Ag at an interstitial site (Agᵢ) in beta-silicon nitride (P6₃/m, #176) (charge -1, atom: Ag with 5 Si at 2.51 to 3.08 Å and 9 N at 2.52 to 2.97 Å, part of the defect) was studied in r2SCAN, where its QTAIM atomic charge of Ag in the ground state equals -0.47 e.

Within r2SCAN-D4//ωB97X-D3(BJ), the gas-phase ion-pair formation e⁻ + Ti(CF3)(OMe)3 → Ti(CF3)(OMe)2⁺ (rearranged) + OCH3⁻ + e⁻ (remark: not checked against measurements) is found to have a thermodynamic energy threshold E_thr at 0 K of 8.64 eV.